r2SCAN meta-GGA predicts that CoNi8Rh4 (space group C2/m) has a plasma frequency of 4.21 eV, a rms Fermi velocity of 2.88 ×10⁵ m/s, a resistivity times mean free path of 10.4 ×10⁻¹⁶ Ω m², a lowest plasma frequency of 3.70 eV, a highest plasma frequency of 4.61 eV and a resistivity times mean free path along best axis of 9.58 ×10⁻¹⁶ Ω m². r2SCAN meta-GGA predicts that Dy3Ru4Si12 (space group Cmce) has a plasma frequency of 1.91 eV, a rms Fermi velocity of 3.33 ×10⁵ m/s, a resistivity times mean free path of 48.3 ×10⁻¹⁶ Ω m², a lowest plasma frequency of 1.86 eV, a highest plasma frequency of 1.95 eV and a resistivity times mean free path along best axis of 46.2 ×10⁻¹⁶ Ω m². r2SCAN meta-GGA predicts that Dy₃Ge₃Ru₂ (space group Cmcm, #63) has a plasma frequency of 2.17 eV, a rms Fermi velocity of 2.98 ×10⁵ m/s, a resistivity times mean free path of 33.5 ×10⁻¹⁶ Ω m², a lowest plasma frequency of 1.79 eV, a highest plasma frequency of 2.74 eV and a resistivity times mean free path along best axis of 22.6 ×10⁻¹⁶ Ω m². r2SCAN meta-GGA gives MgNpPd₆ (space group P4/mmm, #123) a plasma frequency of 3.56 eV, a rms Fermi velocity of 4.06 ×10⁵ m/s, a resistivity times mean free path of 18.0 ×10⁻¹⁶ Ω m², a lowest plasma frequency of 3.02 eV, a highest plasma frequency of 3.80 eV and a resistivity times mean free path along best axis of 16.0 ×10⁻¹⁶ Ω m².